formula & symmetry & system & method & remark & result \\
\hline
low-density amorphous structure of InGaZnO4 at 5.24 grams per cubic centimetre & - & Ga atom (with a share of the trapped electrons; neighbours O at 1.87, 1.91 and 1.96 Å; nearest metal Zn at 2.45 Å; 3.39 Å from the defect) at an O vacancy (charge 0; the missing O was bonded to 2 In and 1 Ga; nearest metals In at 2.4 Å, In at 2.5 Å, Ga at 3.1 Å, Ga at 3.4 Å and In at 3.5 Å) & HSE06 ΔSCF on r²SCAN geometries & not checked against measurements; a learned potential made the glass & Ga 2p BE shift vs. mean Ga BE of the defect-free film -0.76 eV \\
amorphous HfO2 film surface with an areal OH density of 6.7/nm² & - & reaction [C4H7O2]* + HfCp(NMe2)3 → NMe2* + [C4H7O2]Hf(C5H5)(NMe2)2* (HfCp(NMe2)3 = (cyclopentadienyl)tris(dimethylamido)hafnium) at a full inhibitor layer of butanoic acid (bound by nPrCOOH + OH* → C4H7O2* + H2O; 5.0 per nm²), surface cell area 1.19 nm², p = 10 Pa & transition-state theory on HSE06-D3(BJ)//r²SCAN+rVV10 & not checked against measurements; from a constrained structure, not a true saddle; one patch of a glass that a learned potential made; with estimated vibrations & Arrhenius activation energy of the surface reaction starting from the adsorbed state at 250 °C 4.30 eV; log10 of the forward rate constant from the adsorbed state (s⁻¹) at 250 °C -33.4; log10 of the reactive sticking probability at 250 °C -46.1 \\
second transition state for hydrolysis of the Si–O bond in the SiO2 cluster model Si(OSiH3)2Cl-OSiH3 in water & - & 3 further explicit waters, in pure water, associative path; at this point: H transfer & B3LYP-D4/C-PCM & - & Si–O(leaving group) distance 1.722 Å; magnitude of the unstable-mode frequency 478 cm⁻¹ \\
AlH(CH3)2F* + RhF5* → Al(CH3)2F* + RhHF5* on RhAl(110) (Al/Rh termination) & - & - & optB88-vdW//rev-vdW-DF2 & the same calculation in rev-vdW-DF2 missed its lab check; a pose with a barely broken bond is lower; only an estimate, as no saddle converged; further bonds break past the saddle; the top lies below the separated reactants or products & barrier height from the separately adsorbed reactants 0.57 eV \\
gaseous BHBr2 & - & 10 Pa in 100 Pa N2 & unimolecular rate theory on CCSD(T)//PBE0-D3(BJ) & the same calculation in ωB97M-V missed its lab check on main-group rates & log10 of the total unimolecular decomposition rate constant in s⁻¹ at 100 °C, one-step channels -33.8; log10 of the total unimolecular decomposition rate constant in s⁻¹ at 200 °C, one-step channels -24.2; log10 of the total unimolecular decomposition rate constant in s⁻¹ at 300 °C, one-step channels -18.0; log10 of the total unimolecular decomposition rate constant in s⁻¹ at 400 °C, one-step channels -13.7 \\
cleavage of hydrogen from surface-bound CH3CH2CH2CH2, with CH3CH2CH2CH and H both staying adsorbed, on Mo3Si(110) terminated by silicon & - & - & harmonic transition-state theory on rev-vdW-DF2 & this method missed its lab check on barriers & log10 of the forward rate coefficient in s⁻¹ at 200 °C 4.0; log10 of the forward rate coefficient in s⁻¹ at 300 °C 5.6; log10 of the forward rate coefficient in s⁻¹ at 400 °C 6.8; log10 of the reverse rate coefficient in s⁻¹ per surface site at 300 °C, for unit coverages of the reacting species 11.7 \\
Ag & - & substitutional Mn (Mn_Ag) & DFT (PBEsol) & - & site-projected magnetic moment at the solute, μ_solute 4.0 μ_B; change in total magnetic moment due to the defect 4.2 μ_B \\
Al1 Ru1 & Pm-3m, no. 221 & Li-for-Ru substitution (Li_Ru) & DFT (r2SCAN) & not checked against measurements & Li impurity formation energy, referenced to bulk Li and bulk Ru 0.55 eV \\